{"formula": "rhombohedral ordered In0.75Al0.25Sb", "sg": "R3m", "case": "(0001) in-plane biaxial strain of +3%", "xc": "PBEsol", "total energy per atom referenced to zero strain [meV/atom]": 16.35, "average in-plane normal stress (+ tensile, − compressive) [GPa]": 2.520}
{"formula": "monoclinic ordered Ge1.5Si1.5N4", "sg": "C2", "case": "ε_biax = +2% in the (010) plane, all other strains zero", "xc": "PBEsol", "total energy per atom referenced to zero strain [meV/atom]": 12.60, "average in-plane normal stress (+ tensile, − compressive) [GPa]": 9.455}
{"formula": "ordered In0.5Ga0.5Se", "case": "free-standing 2D crystal, under an in-plane biaxial strain of +2.4%", "xc": "PBEsol", "total energy per atom referenced to zero strain [meV/atom]": 8.230, "mean in-plane stress (σ_xx + σ_yy)/2 (negative in compression) [N/m]": 1.698}
{"formula": "Hf4AlN3", "sg": "P63/mmc", "case": "+1.5% biaxial strain in the (0001) plane", "xc": "PET-MAD-S 1.6 (machine-learned potential)", "total energy per atom referenced to zero strain [meV/atom]": 5.960, "average in-plane normal stress (+ tensile, − compressive) [GPa]": 4.682}
{"formula": "trigonal ordered Zr0.5Ti0.5SSe", "sg": "P3m1", "case": "(0001) in-plane biaxial strain of -4.5%", "xc": "PBE+D3(BJ)", "total energy per atom referenced to zero strain [meV/atom]": 41.42, "average in-plane normal stress (+ tensile, − compressive) [GPa]": -7.024}
{"formula": "tetragonal ordered Ba0.5Ca0.5Hf0.5Zr0.5O3", "sg": "I-4", "case": "(100) in-plane biaxial strain of -1%", "xc": "r2SCAN", "total energy per atom referenced to zero strain [meV/atom]": 3.201, "average in-plane normal stress (+ tensile, − compressive) [GPa]": -3.604}
{"formula": "Na6PBi", "sg": "P-6m2", "case": "+2.25% biaxial strain in the (0001) plane, other dimensions held", "xc": "RPBE", "total energy per atom referenced to zero strain [meV/atom]": 4.219, "average in-plane normal stress (+ tensile, − compressive) [GPa]": 1.000}
{"formula": "cubic ordered Al0.75Ga0.25Sb", "sg": "P-43m", "case": "(001) in-plane biaxial strain of +2%", "xc": "PBE", "total energy per atom referenced to zero strain [meV/atom]": 5.826, "average in-plane normal stress (+ tensile, − compressive) [GPa]": 1.495}